DFT results

H3O⁺-mediated Al–P bond hydrolysis in Al(OH)2(H2O)–PH2 (AlP cluster model) in aqueous solution, 3 further explicit waters, etchant at 1 mol/L, hydrolysis; B3LYP-D4/C-PCM (remark: this method missed its lab check; the metal has fewer neighbors than in many solids, so may react far more easily than its film; the metal may hold too few waters; ωB97M-V's barriers on metals are below measured ones); ΔG(lower → upper point) at T = 25 °C using the barrier-determining pair from ωB97M-V: 30.1 kJ/mol
α-phase Ga2O3 (space group R-3c) with 6.25% of the Ga atoms replaced by Hf (2.6×10²¹ cm⁻³), periodic array of neutral dopants, at the undoped r2SCAN lattice, no spin-orbit coupling; LAK on r2SCAN geometries (remark: not checked against measurements); Fermi level relative to the conduction band minimum in the rigid-band model of the undoped host with the same number of electrons: 1.784 eV; rigid-band DOS at EF of the host at the same n-type carrier concentration: 3e+21 per eV per cm³
C interstitial near the amorphous Al2O3/amorphous InGaZn4O7 interface, 5.7 Å into the amorphous InGaZn4O7 from interface 2, bonded to 3 O at charge +4, bonded to 1 In + 2 O at charge +2; HSE06 (remark: one site in one model; one charge is only metastable; includes a wider rearrangement of the stack; not converged with the cell's size; an unsure charge correction; its depth differs with its charge; this method missed its lab check); Fermi level above the amorphous InGaZn4O7 VBM at which charge states +4 and +3 have equal formation energy: 4.46 eV; (+4/+3) charge transition level below the CBM of amorphous InGaZn4O7: -1.99 eV; Fermi level above the amorphous Al2O3 VBM at which charge states +4 and +3 have equal formation energy: 4.72 eV; (+4/+3) charge transition level below the CBM of amorphous Al2O3: 0.72 eV
Mo(CO)6 adsorbed on hydroxylated bixbyite In2O3(111), with 3.4 bridging OH per nm², coverage 0.56 per nm², intact; HSE06-D3//r2SCAN+rVV10 (remark: not checked against measurements); energy of adsorption, negative when adsorption is favorable: -1.08 eV
H-covered Ge(001)-2×1, reaction H* + H* → H2(g) (recombinative desorption) at facing atoms of two dimer rows (Ge-H and Ge-H), 2.56 nm² cell; HSE06-D3(BJ)//r2SCAN+rVV10 (remark: r2SCAN+rVV10 missed its lab check on barriers); activation energy Ea: 2.20 eV; energy barrier of the reverse surface reaction, from adsorbed products: 0.54 eV
zinc-blende SiGe in F-43m, interstitial F next to interstitial O, an ordered alloy, charge 0, spin 1/2, about Cs symmetry, nucleus: Si with 4 Ge at 2.38 to 2.40 Å, 2.38 Å from the atom with the most spin; HSE06 (remark: this charge is never the stable one; sensitive to the k-mesh; the isotropic part lacks core polarization); isotropic part of the ²⁹Si hyperfine tensor: -22.7 MHz; ²⁹Si anisotropic hyperfine parameter b (with A∥ = a + 2b): -5.68 MHz
R3c LiNbO3 with a 180° domain wall on (11-20), the Y wall, at -3% biaxial strain across the polar axis; r2SCAN (remark: not checked against measurements; the path didn't fully converge); domain-wall motion barrier per unit wall area: 54.8 mJ/m²
aqueous reaction HOOCCOOH + Al(OH)2(NHAl(OH)2(H2O))(H2O) → Al(OH)2(OC(O)(C(O)(OH)))(H2O) + Al(OH)2(NH2)(H2O), undissociated molecules at 1 mol/L in pure water, no explicit solvent; ωB97M-V/SMD//B3LYP-D4 (remark: checked against only a few measurements); free energy of reaction ΔGr (T = 25 °C): -56.6 kJ/mol; electronic energy change of the reaction: -53.1 kJ/mol
polar orthorhombic HfO2 in Pca2_1, No. 29, La incorporated on the Hf sublattice paired with C incorporated on the O sublattice, charge 0, spin 1/2, on the O site with 4 Hf at a mean 2.18 Å, about C1 symmetry, nucleus: Hf with 7 O at 1.99 to 2.61 Å and 1 C at 2.14 Å, 2.14 Å from the atom with the most spin; r2SCAN on HSE06 geometries (remark: the electron may be partly the host's own); Voronoi atomic spin population ρ: 0.000 electrons
TS2 of water-mediated Si-N bond cleavage in the Si(OH)3-NHSi(NH2)3 cluster (silicon nitride model) in aqueous solution, 3 further explicit waters, in pure water, associative path; at this point: H transfer; ωB97M-V/SMD//B3LYP-D4; Si-N Wiberg bond order (bond to the leaving group): 0.46; intrinsic atomic orbital partial charge on the central silicon atom: 1.83 e; net atomic charge of the leaving N from IAO population analysis: -1.06 e
a-In-Ga-O (cation ratio In:Ga = 1:2), In atom (neighbours O at 2.12, 2.15, 2.17, 2.19, 2.29 and 2.31 Å; nearest metal Ga at 3.15 Å), defect-free, quenched sample 3; LAK ΔSCF on r2SCAN geometries (remark: not checked against measurements; a learned potential made the glass); ΔBE(In 3d) relative to the In mean in the defect-free film: 0.20 eV
amorphous InGaZnO4 (cooled at 270 K/ps), Zn atom (bonded to 3 O and 1 H; to 4 O without the defect; 1.73 Å from the defect) at an O vacancy holding one H (charge -1; as H on metal; the missing O was bonded to 1 In, 1 Ga and 2 Zn; nearest metals Ga at 1.7 Å, Zn at 1.9 Å, In at 2.1 Å, Zn at 2.2 Å and Zn at 3.4 Å); r2SCAN (remark: not checked against measurements; a learned potential made the glass; metals trap two of the electrons, and in HSE06 such forms are almost never as stable as charge +1; without the cell's charged background, about 0.2 eV higher per unit of positive charge; with the core hole its sign may differ); initial-state zinc 1s core-electron binding energy minus its mean value in the film without defects: 0.56 eV; ΔEB(Zn 1s, initial state) with respect to the same site in the defect-free cell: 0.34 eV